Computed values

Within r2SCAN+rVV10, Mn incorporated on the Li sublattice (site 2 of 2) in Cs2Li3GaO4 (No. 72) (1-in-12 replacement) is found to have a computed maximum bandgap in the neighbourhood of the Fermi energy of 1.535 eV and a computed E_LUMO − E_HOMO of 0.024 eV.
Within GW (G0W0@r2SCAN), neutral H in an interstitial position in MgMnBi2S4Cl2 (No. 12) (supercell of 30 atoms) (remark: not the ground state) is found to have a computed maximum bandgap in the neighbourhood of the Fermi energy of 1.873 eV and a computed E_LUMO − E_HOMO of 1.873 eV.